{"formula": "Co₅Ga₃", "sg": "Cmmm, #65", "case": "interstitial hydrogen atom", "xc": "r²SCAN", "binding energy of one added H atom [eV]": -0.65, "volume that one added H atom takes up [Å³]": 4.0, "change of the cell's net moment with one H atom added [μB]": 0.72, "net moment lost on adding one H atom [μB]": -0.72}
{"formula": "La₂ScGaO₆", "sg": "P2₁/c, #14", "xc": "r²SCAN", "shear modulus [GPa]": 85, "Young's modulus [GPa]": 219}
{"formula": "CsSn₉Se₁₈", "sg": "P3̄m1, #164", "xc": "r2SCAN+rVV10", "share of the equilibrium shape on its main form of face [%]": 57, "flatness of the equilibrium shape": 3.97, "elongation of the equilibrium shape": 1, "formation energy of a 5 nm particle [eV per atom]": -0.418}
{"formula": "Ag₄Ir₄O₁₃", "sg": "F4̄3m, #216", "case": "neutral oxygen vacancy", "xc": "r²SCAN", "change of the net moment by a vacancy [μB]": 0.00}